First-principles data

formula & case & functional & remark & result \\
\hline
near-interfacial V_O defect with one F atom added, a-ZrO2 on a-Al2O3 & z = 0.6 Å into amorphous ZrO2, with z = 0 at interface 1 & HISS & one site in one model; not checked against measurements & binding energy (positive if bound) relative to a free F atom (charge +1 before and after) 6.43 eV; binding energy (positive if bound) relative to a free F atom (Fermi level at the CBM of amorphous ZrO2) 5.23 eV \\
an O vacancy with added F near the interface of amorphous HfO2 on amorphous Al2O3 & 0.9 Å into the amorphous Al2O3 from interface 1 & r2SCAN & one site in one model; a lower structure may be missing; not checked against measurements & binding energy (positive if bound) relative to a free F atom (Fermi level at the VBM of amorphous HfO2) 4.53 eV; binding energy (positive if bound) relative to a free F atom (Fermi level at mid-gap of amorphous HfO2) 6.76 eV \\
near-interfacial V_O defect with one F atom added, a-Al2O3 on a-SiO2 & z = 2.1 Å into amorphous Al2O3, with z = 0 at interface 1 & HSE06 & one site in one model; not checked against measurements & binding energy (positive if bound) relative to a free F atom (charge +1 before and after) 7.10 eV; binding energy (positive if bound) relative to a free F atom (charge 0 before and after) 5.43 eV \\
V_O+F near the interface of the Al-doped HfO2/SiO2 stack on Si(001) & 0.5 Å into the amorphous SiO2 from interface 2, the first interface of SiO2 with HfO2 & HISS & one site in one model; not checked against measurements & binding energy (positive if bound) relative to a free F atom (charge 0 before and after) 3.49 eV \\
O-site N with added F close to the a-HfO2/a-In2O3 interface & z = 0.6 Å into amorphous In2O3, with z = 0 at interface 1 & r2SCAN & one site in one model; includes a wider rearrangement of the stack; its depth differs with its charge; not checked against measurements & binding energy (positive if bound) relative to a free F atom (charge +1 before and after) 4.13 eV; binding energy (positive if bound) relative to a free F atom (charge 0 before and after) 3.88 eV \\
regular Ge-Ge bond with added F near the interface of nitrided GeO2 on Ge(001) & d_int = 1.1 Å (in Ge, from interface #2) & HISS & one site in one model; the passivant doesn't stay bonded at the defect; not checked against measurements & binding energy (positive if bound) relative to a free F atom (Fermi level at the CBM of Ge) 3.44 eV \\
near-interfacial V_O defect with one F atom added, a-ZrO2 on a-SiO2 & z = 1.2 Å into amorphous ZrO2, with z = 0 at interface 1 & HISS & one site in one model; the defect moves or rebonds away from this site; a lower structure may be missing; includes a wider rearrangement of the stack; its depth differs with its charge; not checked against measurements & binding energy (positive if bound) relative to a free F atom (Fermi level at the VBM of amorphous ZrO2) 1.57 eV; binding energy (positive if bound) relative to a free F atom (Fermi level at mid-gap of amorphous ZrO2) 4.50 eV \\
S vacancy with added F near the interface of amorphous HfO2 on monolayer MoS2 & z = 1.5 Å into the MoS2 monolayer, with z = 0 at interface 1 & HISS & one site in one model; not checked against measurements & binding energy (positive if bound) relative to a free F atom (charge +1 before and after) 5.40 eV; binding energy (positive if bound) relative to a free F atom (charge 0 before and after) 4.45 eV; binding energy (positive if bound) relative to a free F atom (charge -2 before and after) 3.17 eV; binding energy (positive if bound) relative to a free F atom (Fermi level at the VBM of monolayer MoS2) 5.40 eV; binding energy (positive if bound) relative to a free F atom (Fermi level at mid-gap of monolayer MoS2) 4.55 eV; binding energy (positive if bound) relative to a free F atom (Fermi level at the CBM of monolayer MoS2) 3.28 eV \\